DFT results

compound, space group, theory, remark, formation energy referenced to the P-3m1 phases of Ba3ScTi2O9 and Ca3ScTi2O9 [meV/atom]
trigonal Ba2CaScTi2O9, #164, SevenNet-0 (machine-learned potential), doubtful: the cell and its end members may not have kept one structure, 8.146